Computed values

Compound  Symmetry  System  Method  Valence band maximum below the vacuum level [eV]
CuAu-ordered InGaP2  P-4m2  (112) surface, ending in P over InGa, from the bulk band edges  r2SCAN meta-GGA  5.35
Mg3Fe4V6O24  P-1  (010) surface, ending in O (out of FeO3) over FeO2 (out of FeO3) and V, from the bulk band edges  r2SCAN+U  7.74
rhombohedral Tl₂Pb(SeO₄)₂(10-11) slab  R-3m, rhombohedral  a half layer of Pb termination above Tl, from the bulk band edges  HSE06 hybrid DFT  6.75
Ba2CrO4  P21/c  (001) surface, ending in Ba over O, pattern: 1 of 2 that end so, from the bulk band edges  HSE06 hybrid DFT  3.33
monoclinic BaNbF₇(001) slab  P2₁/m, monoclinic  F termination above F, from the bulk band edges  HSE06 hybrid DFT  10.99
triclinic LaB₂O₄Cl(011) slab  P-1, triclinic  O termination above BO, from the bulk band edges  r2SCAN meta-GGA  7.42
Ba3InCl3F6  P63/m  (11-20) surface, ending in Cl over BaCl and BaF2, from the bulk band edges  HSE06 hybrid DFT  7.51
GdTa3O9  C2/m  (001) surface, ending in Gd over 2 O, from the bulk band edges  r2SCAN meta-GGA  5.97